Simulation summary

Cd2ScPaO6 in R3 was studied in DFT (r2SCAN), where its shortest Sc–O distance equals 2.10 Å, its shortest Pa–O distance equals 2.17 Å and its shortest Cd–O distance equals 2.21 Å.